Within PBEsol+DMFT, ZnMnZr₂ (P4/mmm) (under 7.5 GPa) is found to have a maximum dynamically screened moment of a d shell in the paramagnetic state of 0.502 μ_B, an instantaneous d-shell moment (maximum over sites) of 1.971 μ_B and a QP mass enhancement of 1.279.

Within PBEsol+DMFT, orthorhombic CuSrO₂ (-1.2% [001] uniaxial strain) is found to have a maximum dynamically screened moment of a d shell in the paramagnetic state of 0.795 μ_B and an instantaneous d-shell moment (maximum over sites) of 0.922 μ_B.

V₂NiCoSb₄ (P3̄m1) (-0.75% isotropic strain within the (0001) plane) was studied in PBEsol+DMFT, where its maximum dynamically screened moment of a d shell in the paramagnetic state equals 0.633 μ_B, its instantaneous d-shell moment (maximum over sites) equals 2.091 μ_B and its QP mass enhancement equals 1.487.

Fe2Co3In (C2/m) was studied in PBEsol+DMFT, where its maximum dynamically screened moment of a d shell in the paramagnetic state equals 2.257 μ_B and its instantaneous d-shell moment (maximum over sites) equals 2.570 μ_B.